crystal	space group	case	functional	result
CrSnTe3	-	two-dimensional structure	PW91	electron affinity χ 4.7 eV
CoNiTe2	P-3m1, trigonal	+2% [0001] uniaxial strain, lateral dimensions fixed	DFT (PBEsol)	frequency of the lowest Γ-point optical mode (negative values denote imaginary frequencies) 119.0 cm^-1
Mg6SnZn	P4/mmm, tetragonal	-	SevenNet-0 (machine-learned potential)	volume per atom 22 A^3/atom
chalcopyrite InLiTe2	-	-	r2SCAN meta-GGA	directional harmonic mean hole mass ⟨1/mh*⟩⁻¹ 0.390 m₀
BaSr2Cl6	P-6	-3% biaxial strain in the (0001) plane	r2SCAN meta-GGA	energy relative to the unstrained structure 12.22 meV/atom; average in-plane stress (tensile positive) -2.442 GPa
AuInO2	R-3m, rhombohedral	-1% [11-20] uniaxial strain	DFT (PBEsol)	volume per atom 15 A^3/atom
TlAlAs2	P4/mmm	-	PET-MAD-S 1.6 (machine-learned potential)	ΔHf 0.1 eV per atom
ordered Ta0.6Nb0.4C	R-3m, rhombohedral	+1% [11-20] uniaxial strain	DFT (PBEsol)	lattice parameter a 3.145 Å; cell parameter along the c axis 38.43 Å; mass density 11.87 g/cm³; average nearest-neighbor distance 2.216 Å; minimum distance from Nb to its nearest neighbors 2.219 Å; first-shell Nb bond distance (max.) 2.239 Å
NbWS3Te	Pmm2	+0.8% uniaxial strain along [001]	PBE+D3(BJ)	first-shell Te bond distance (max.) 2.763 Å; average lateral strain -0.221 %
BiCa2O6Ta	I4/m, tetragonal	-	DFT (PBE)	lattice parameter a 5.839 Å; cell parameter along the c axis 8.482 Å; mass density 6.502 g/cm³; average nearest-neighbor distance 2.128 Å
MoN2Ti	P4/mmm, tetragonal	-	PET-OMAD-S (machine-learned potential)	elastic stiffness constant C44 77.28 GPa; Poisson's ratio (Voigt–Reuss–Hill average) 0.328; speed of sound (longitudinal, polycrystalline) 7.805 km s⁻¹; aggregate shear-wave velocity VS 3.947 km s⁻¹; θD from elastic constants 620.4 K
hexagonal diamond Si	P6_3/mmc, hexagonal	-0.5% [1-100] uniaxial strain	DFT-LDA	energy relative to the unstrained structure 0.270 meV/atom; uniaxial stress (tension positive) -0.884 GPa